1. Li2TiWO6 in R3, no. 146, substitutional Mo impurity at the W site (MoW), 1 in every 4 substituted: DFT (PBE) (remark: doubtful) substitution energy 0.84 eV
2. Ag2CuAl9 in P4/mmm, no. 123, substitutional Si impurity at the Al site (SiAl) (site 2 of 4), 1 in every 36 substituted: DFT (PBEsol) substitution energy 0.46 eV
3. ordered ZnS0.5Se0.5 in P6_3mc, no. 186, substitutional Ga impurity at the Zn site (GaZn) (next to 1 S and 3 Se), 1 in every 16 substituted: PBE+D3(BJ) (remark: doubtful: it includes the strain energy of another functional's geometry) substitution energy 1.40 eV
4. Fe6PtNi in Fm-3m, Pd substituting for Ni, 1 in 4: MACE-MPA-0 (machine-learned potential) substitution energy -0.15 eV
5. ScHf3Al12 in P4mm, no. 99, substitutional Si impurity at the Al site (SiAl) (site 7 of 8), 1 in every 24 substituted: DFT (PBE) (remark: doubtful) substitution energy 0.27 eV
6. PtSeTe in P3m1, no. 156, substitutional Bi impurity at the Te site (BiTe), 1 in every 9 substituted: SCAN (remark: doubtful: it includes the strain energy of another functional's geometry) substitution energy 0.16 eV
7. WMoN2 in P3m1, O substituting for N (site 3 of 4), 1 in 16: DFT (PBEsol) substitution energy -0.81 eV
8. RuAl2 in I4/mmm, no. 139, substitutional Au impurity at the Ru site (AuRu), 1 in every 9 substituted: MACE-MPA-0 (machine-learned potential) substitution energy 1.98 eV
9. Hf2TiVO8 in Pm, no. 6, substitutional In impurity at the Hf site (In_Hf) (site 1 of 2), 1 in every 4 substituted: r2SCAN+rVV10 (remark: doubtful: it includes the strain energy of another functional's geometry) substitution energy 5.77 eV
10. cubic Mg3P2, substitutional Te impurity at the P site (TeP) (site 1 of 2), 1 in every 16 substituted: DFT-LDA (remark: doubtful) substitution energy 0.92 eV
11. TiAlC2 in R-3m, no. 166, substitutional B impurity at the C site (BC), 1 in every 14 substituted: MACE-MPA-0 (machine-learned potential) substitution energy 0.97 eV
12. ordered Al0.5InGa0.5O3 in P-6m2, no. 187, substitutional Sn impurity at the In site (SnIn), 1 in every 6 substituted: SevenNet-l3i5 (machine-learned potential) substitution energy 0.74 eV
13. TaWS2Se2 in P3m1, P substituting for Se (site 1 of 4), 1 in 12: PBE+D3(BJ) substitution energy 1.32 eV
14. In3AlAs3Bi in Amm2, no. 38, substitutional Se impurity at the Bi site (SeBi), 1 in every 4 substituted: revPBE+D3(BJ) (remark: doubtful: it includes the strain energy of another functional's geometry) substitution energy -1.50 eV
15. Co2AlSi2 in P-3m1, no. 164, substitutional Ni impurity at the Al site (NiAl), 1 in every 6 substituted: DFT (PBE) substitution energy 1.20 eV
16. NbReSi in P31m, no. 157, substitutional Sb impurity at the Si site (SbSi) (6-fold site), 1 in every 9 substituted: DFT (PBEsol) (remark: doubtful: it includes the strain energy of another functional's geometry) substitution energy 2.84 eV
17. RhCo3Si4 in R3, no. 146, substitutional Ag impurity at the Rh site (AgRh), +1.6% (0001) biaxial strain ({111} of the parent cubic lattice), 1 out of 4 replaced: DFT (PBEsol) (remark: doubtful: it includes the strain energy of another functional's geometry) substitution energy 3.02 eV
18. orthorhombic Sb2Se3 in Pnma, no. 62, substitutional I impurity at the Se site (ISe) (3-fold site), 1 in every 24 substituted: r2SCAN meta-GGA (remark: doubtful: it includes the strain energy of another functional's geometry) substitution energy 0.44 eV
19. SrAgAs in P6_3/mmc, no. 194, substitutional Pb impurity at the Ag site (PbAg), 1 in every 8 substituted: DFT (PBEsol) substitution energy 1.55 eV
20. InBP2 in P-4m2, #115, Zn substituting for B, 1 of 8 replaced: PET-OMat-S+D3(BJ) (machine-learned potential) substitution energy -1.42 eV
21. Ge3Si in P-6m2, As substituting for Ge (site 1 of 3), 1 in 24: r2SCAN meta-GGA substitution energy 0.43 eV
22. ordered Si0.5Ge0.5 in Imm2, no. 44, substitutional Sb impurity at the Ge site (SbGe), 1-in-16 doping, with +1.2% equibiaxial strain parallel to (110): PET-OMat-S (machine-learned potential) substitution energy 0.75 eV
23. Ge3Si3N8 in P-6, O substituting for N (next to 2 Ge and 1 Si), 1 in 16: r2SCAN meta-GGA (remark: doubtful: it includes the strain energy of another functional's geometry) substitution energy 0.21 eV
24. VSiC2 in P3m1, no. 156, substitutional Ga impurity at the Si site (Ga_Si) (site 2 of 2), 1 in every 8 substituted: PET-MAD-S 1.6 (machine-learned potential) substitution energy 1.40 eV
25. ordered Ba0.75Sr0.25S in Pm-3m, no. 221, substitutional Rb impurity at the Sr site (RbSr), 1 in every 4 substituted: rSCAN (remark: doubtful: it includes the strain energy of another functional's geometry) substitution energy 3.38 eV
26. ordered In0.5Ga0.25Al0.25As0.5P0.5 in P1, no. 1, substitutional Pb impurity at the In site (PbIn) (site 1 of 4), 1 in every 8 substituted: PET-MAD-S 1.6+D3(BJ) (machine-learned potential) substitution energy 1.34 eV
27. ordered WS0.25Se1.75 in P3m1, no. 156, substitutional Fe impurity at the W site (FeW) (site 1 of 4), 1 in every 12 substituted: DFT-LDA (remark: doubtful: it includes the strain energy of another functional's geometry) substitution energy 2.08 eV
28. wurtzite BP in P6_3mc, no. 186, substitutional Si impurity at the P site (SiP), 1 in every 18 substituted: DFT (PBEsol) substitution energy 1.58 eV
29. cubic Laves phase LaNi2, substitutional Zn impurity at the Ni site (ZnNi), 1 in every 16 substituted: r2SCAN meta-GGA (remark: doubtful) substitution energy 0.18 eV
30. ordered Cd0.5Zn0.5S0.5Se0.5 in P3m1, no. 156, substitutional Sb impurity at the Se site (SbSe) (next to 1 Cd and 3 Zn), 1 in every 8 substituted: PBE+D3(BJ) (remark: doubtful: it includes the strain energy of another functional's geometry) substitution energy 2.28 eV
31. rock-salt InP, substitutional O impurity at the P site (OP), 1 in every 16 substituted: DFT (PBEsol) (remark: doubtful) substitution energy -2.27 eV
32. Sr2MgB2S6 in C2/m, no. 12, substitutional P impurity at the S site (PS) (3-fold site), 1 in every 18 substituted: SevenNet-l3i5 (machine-learned potential) substitution energy 1.35 eV